First-principles data

We ran PBEsol on HSE06 geometries on an O dangling bond (backed by one Si) (charge 0; spin moment 1 μB; 3.3 Å into the amorphous SiO2 from the interface at the Si face (0001) of 4H-SiC; nearest its centre are O at 0.0 Å, Si at 1.7 Å and O at 2.6 Å) in a stack of 4H-SiC slab with SiO$_{2}$-covered polar surfaces (remark: atoms' shifts narrowly missed their lab check; one small model of the interface) and found that its initial-state contribution to the defect-induced O 1s binding-energy shift ΔE$_{B}$ of an individual atom 3.7 Å from the defect center (algebraically higher of 2 distinct shifts at that distance) is -0.07 eV, its defect-induced Si 2p core-level binding-energy shift without final-state effects, for an individual atom 3.8 Å from the defect centre is -0.19 eV and its defect-induced O 1s core-level binding-energy shift without final-state effects, for an individual atom 3.9 Å from the defect centre is -0.05 eV.

When the reaction O-H* + Hf(NMe2)4 → O-Hf(NMe2)3* + HNMe2 (Hf(NMe2)4 = tetrakis(dimethylamido)hafnium) on m-ZrO$_{2}$($\bar{1}$11) hydroxylated with 4.5 bridging OH nm⁻² (1.33 nm² of surface per supercell) is calculated with rev-vdW-DF2//r2SCAN+rVV10 (remark: r2SCAN+rVV10 missed its lab check on barriers; includes a rearrangement of the surface), the ΔE‡ (from the adsorbed state) is 0.47 eV.

We ran DFT (r2SCAN) on a Zn atom (bonded to 4 O; 3.87 Å from the defect) at an O vacancy holding two H (charge +2; as one H on metal and a hydroxyl; the missing O was bonded to 2 In and 1 Zn; nearest metals In at 2.0 Å, In at 2.1 Å, Zn at 2.3 Å, In at 3.2 Å and Zn at 3.3 Å) in amorphous In-Ga-Zn oxide (In:Ga:Zn = 5:1:3) (remark: such values missed their lab check; a learned potential made the glass) and found that its ⁶⁷Zn C_Q is -30.2 MHz and its quadrupolar asymmetry is 0.54.

We ran transition-state theory on rev-vdW-DF2//r2SCAN+rVV10 on the reaction RuCp2 → C10H9Ru* + H* (by C-H scission, with the H going to the surface's N; RuCp2 = bis(cyclopentadienyl)ruthenium) at a full inhibitor layer of aniline (bound by aniline → C6H6N* + ½ H2; 4.5 per nm²), less one molecule per cell, on clean TiN(100) (lateral cell area 1.78 nm², under 10 Pa of gas) (remark: not checked against measurements; the product can fall back, so it assumes a further step that takes 1 s; with estimated vibrations) and found that its common logarithm of the net per-site reaction rate in s⁻¹ at 150 °C, competition from other reactions ignored is -26.9, its common logarithm of the net per-site reaction rate in s⁻¹ at 250 °C, competition from other reactions ignored is -23.8 and its common logarithm of the net per-site reaction rate in s⁻¹ at 350 °C, competition from other reactions ignored is -21.9.

We ran transition-state theory on optB88-vdW//r2SCAN+rVV10 on the reaction N-H* + MoO2Br2 → N-MoO2Br* + HBr at a full inhibitor layer of acetylacetone (enol) (bound by Hacac + NH2* → C5H7O2* + NH3; 3.4 per nm²), less one molecule per cell, on a-Si$_{3}$N$_{4}$ with 4.3 NH$_{2}$/nm² and 4.3 NH/nm² (lateral cell area 1.16 nm², under 10 Pa of gas) (remark: not checked against measurements; from a constrained structure, not a true saddle; its edge-sharing tetrahedra may be unusually reactive; one patch of a glass that a learned potential made; the products lie above the transition state; the slab has a lower form; with estimated vibrations) and found that its common logarithm of the net per-site reaction rate in s⁻¹ at 250 °C, competition from other reactions ignored is -2.2, its common logarithm of the net per-site reaction rate in s⁻¹ at 400 °C, competition from other reactions ignored is -1.5 and its common logarithm of the net per-site reaction rate in s⁻¹ at 550 °C, competition from other reactions ignored is -1.2.

When interstitial O in Al3Ni [Pnma] is calculated with DFT (r2SCAN), the relaxation volume in a 192-site supercell is 7.2 Å^3, the shortest defect–Al distance is 1.84 Å and the Bader charge of the O defect atom is -1.89 e.

When the band of the Si-H stretch of SiH bonded to three Si (the lower in wavenumber of 2 such; one mode per cell) at the reacting site after the step Si-H* + SiMe3(NMe2) → Si-SiMe3* + HNMe2 on H–Si(110) (one Si–H bond per surface Si) (computational cell 1.3 nm² in area) is calculated with r2SCAN+rVV10 (remark: the product may have lower forms), the harmonic normal-mode frequency is 2172 cm^-1, the band position with Morse anharmonic correction is 2094 cm^-1 and the harmonic frequency of the deuterated isotopologue (D replacing H) is 1561 cm^-1.

We ran HSE06 on r2SCAN+rVV10 geometries on a slab model of the monoclinic HfO$_{2}$ (100) surface (P21/c, free-standing, 4 cation layers) (pristine surface) (remark: not checked against measurements; the k-mesh can miss a band edge) and found that its E$_{ea}$ relative to the bulk conduction-band edge (mean of both sides) is 3.03 eV.

When an isolated pair of neutral Ne and Ga atoms (lowest electronic state found, relative to the separate atoms) is calculated with scalar-relativistic CCSD(T) (remark: not checked against measurements; less sure, as one determinant describes the pair poorly), the energy relative to the separated atoms at R = 0.7 Å is 218.5 eV.

When gaseous BCl2(Me-amd) (name: dichloro(N,N'-dimethylacetamidinato)borane) is calculated with binary-encounter-Bethe (BEB) theory on Hartree-Fock orbitals with an ωB97M-V threshold (remark: not checked against measurements), the total electron-impact ionization cross section Q$_{ion}$(70 eV) is 21.3 Å², the total electron-impact ionization cross section Q$_{ion}$(100 eV) is 20.8 Å², the total electron-impact ionization cross section Q$_{ion}$(200 eV) is 16.5 Å², the total electron-impact ionization cross section Q$_{ion}$(500 eV) is 9.69 Å² and the total electron-impact ionization cross section Q$_{ion}$(1000 eV) is 5.87 Å².

We ran scalar-relativistic ωB97M-V on an isolated pair of neutral Nb and Cd atoms (lowest electronic state found, relative to the separate atoms) (remark: not checked against measurements) and found that its energy relative to the separated atoms at R = 0.3 Å is 11512.8 eV, its energy relative to the separated atoms at R = 0.35 Å is 7918.4 eV, its energy relative to the separated atoms at R = 0.4 Å is 5460.9 eV, its energy relative to the separated atoms at R = 0.45 Å is 3873.3 eV, its energy relative to the separated atoms at R = 0.5 Å is 2844.9 eV and its energy relative to the separated atoms at R = 0.6 Å is 1636.9 eV.

When the reaction AlH(acac)* → Al(acac)* + H* on Al/Rh-terminated RhAl(110) (acac: acetylacetonate) is calculated with r2SCAN+rVV10//rev-vdW-DF2 (remark: this method puts whole depositions too far uphill), the reaction energy at infinite separation of the adsorbed species is 0.00 eV.

When Σ3 (111)[1$\bar{1}$0] symmetric tilt grain boundary of CsCl-structured NiAl with substitutional Mn on Al sites (segregant areal density 3.52 nm^-2) is calculated with DFT-LDA, the magnetic moment of the Mn solute is 3.34 Bohr magnetons.

When Pt_5 on graphene (lowest-lying isomer found, unreacted with the support) is calculated with r2SCAN+rVV10 (remark: this method missed its lab check), the E$_{b}$/n relative to isolated adatoms (positive = attractive) is 1.78 eV, the single-atom removal energy, referenced to an isolated adatom on the surface is 2.54 eV, the formation energy per atom relative to the bulk metal is 2.59 eV, the cluster binding energy per atom with respect to atoms in vacuum (> 0 if bound) is 3.52 eV and the splitting energy into 3-atom + 2-atom adsorbed clusters is 3.28 eV.

When the reaction Ge2H6(g) + H* → GeH3* + GeH4(g) (exchange with a surface group; the molecule's Ge atom gives one of its own H atoms to the leaving group, and takes the surface's) at a surface Si atom on H-covered Si(001)-2×1, with one C atom just under the site (slab model with a 2.36 nm² lateral cell) is calculated with transition-state theory on r2SCAN+rVV10 (remark: not checked against measurements), the log10 of the rate in s⁻¹ per unoccupied site for gas-phase reactant at 1 Torr crossing the barrier at 400 °C is -6.5, the log10 of the rate in s⁻¹ per unoccupied site for gas-phase reactant at 1 Torr crossing the barrier at 600 °C is -4.2, the log10 of the rate in s⁻¹ per unoccupied site for gas-phase reactant at 1 Torr crossing the barrier at 800 °C is -2.8, the log10 of the rate in s⁻¹ per unoccupied site for gas-phase reactant at 1 Torr crossing the barrier at 1000 °C is -1.7, the log10(k/s⁻¹) from the adsorbed state at 400 °C is 2.2 and the log10(k/s⁻¹) from the adsorbed state at 600 °C is 4.9.

When an unsupported nanowire of diameter 0.87 nm with its axis along [10$\bar{1}$0], made of Os [P6$_{3}$/mmc] (20 atoms per unit cell) is calculated with DFT (r2SCAN) (remark: not checked against measurements; magnetic here, unlike the bulk, perhaps spuriously), the E − E$_{bulk}$ per atom at 0 K is 1.651 eV per atom and the effective surface energy γ$_{eff}$ at 0 K (excess energy per nominal area) is 4.09 J/m².

When the Sb$_{\mathrm{Al}}$ defect in alpha-Al$_{2}$O$_{3}$ [R$\bar{3}$c] (charge -1, spin 1/2, about C3 symmetry, nucleus: O with 4 Al at 1.88 to 2.00 Å, 2.93 Å from the atom with the most spin, mean of 3 alike) is calculated with DD-PBE0 on HSE06 geometries, the isotropic hyperfine parameter a for ¹⁷O is -41.7 MHz, the oxygen-17 anisotropic hyperfine constant b, defined by A∥ = a + 2b is -4.97 MHz, the electric quadrupole interaction constant eQV_zz/h of O-17 is 2.33 MHz and the Voronoi atomic spin population ρ is 0.051 electrons.

When a Zn atom (bonded to 4 O; 3.37 Å from the defect) at an O vacancy (charge 0; the missing O was bonded to 4 Zn; nearest metals Zn at 1.5 Å, Zn at 1.8 Å, Zn at 1.9 Å, Zn at 2.8 Å and Zn at 3.3 Å) in a-InGaZnO (In:Ga:Zn = 1:1:4) is calculated with DFT (r2SCAN) (remark: such values missed their lab check; a learned potential made the glass), the ⁶⁷Zn C_Q is 20.1 MHz and the quadrupolar asymmetry is 0.61.

When substitutional Pd at the Ni site 0.3 Å below the Ni/Si-terminated NiSi(111) surface (cell edges b₀ < a₀ < c₀) is calculated with r2SCAN+rVV10 on rescaled rev-vdW-DF2 geometries (remark: the same calculation in rev-vdW-DF2 missed its lab check on pure metals), the reaction energy for substituting Pd for Ni, consuming solid Pd and forming ferromagnetic solid Ni is -0.25 eV and the segregation energy ΔE$_{seg}$ referenced to a like site 4.0 Å beneath the surface (negative values favour this site) is -0.52 eV.

When monolayer MoS$_{2}$ with 1.4 × 10¹⁴ cm⁻² of its sulfur atoms replaced by chlorine (periodic surface cell, 1.40 nm² in area) is calculated with HSE06//r2SCAN+rVV10, the valence band maximum of the slab relative to vacuum is -5.01 eV and the vacuum-aligned CBM energy of the slab is -4.16 eV.

We ran TASK on an O vacancy with added H near the interface of amorphous SiO2 on amorphous InGaZnO4 (1.6 Å into the amorphous SiO2 from interface 1) (remark: one site in one model; the passivant doesn't stay bonded at the defect; an unsure charge correction; the same calculation in HSE06 missed its lab check) and found that its ε(+3/+1) − E$_{VBM}$, a-InGaZnO$_{4}$ is 1.61 eV.

When Ge–Si bond oxidation in Ge(SiH$_{3}$)(OH)$_{2}$-SiH$_{3}$ (SiGe cluster model) by aqueous Cl$_{2}$ (3 additional explicit water molecules, 1 M etchant, single-step oxidation) is calculated with r2SCAN-D4/SMD//B3LYP-D4 (remark: this method missed its lab check; ωB97M-V's barriers for Ge and SiGe are far above those from measured etch rates), the overall free-energy barrier ΔG‡ (25 °C, largest climb from the reactants or any earlier minimum) is 42.9 kJ mol⁻¹ and the log10(k$_{Eyring}$/s⁻¹) per bond at 25 °C with 1 mol/L etchant is 5.3.

When HfCuGe2 [P4/nmm] (r2SCAN structure) is calculated with r2SCAN + spin-orbit coupling + Boltzmann transport with a constant relaxation time (remark: the same calculation in r2SCAN missed its lab check on Hall coefficients for a constant mean free path), the 295 K ordinary Hall coeff. (low field, B along a, − for electrons, + for holes) is 3.90 ×10⁻¹⁰ m³/C, the R$_{H}$ (ordinary, B → 0, B ∥ c, T = 295 K, negative if electron-like) is -0.089 ×10⁻¹⁰ m³/C and the direction-averaged ordinary low-field Hall coefficient R$_{H}$ at 295 K (negative for electrons) is 2.57 ×10⁻¹⁰ m³/C.

We ran LDA on r2SCAN+rVV10 geometries on a short-circuited capacitor of tetragonal P4mm PbTiO$_{3}$(001) with Ir-terminated IrAl(001) electrodes (17 cation layers, PbO-terminated, CsCl-type IrAl strained to match the film, abrupt interfaces, single domain) (remark: not checked against measurements; the electrode is strained by up to 8.3%; sensitive to the k-mesh) and found that its out-of-plane electric field in the film (negative when opposite to the polarization) is -0.2 MV/cm.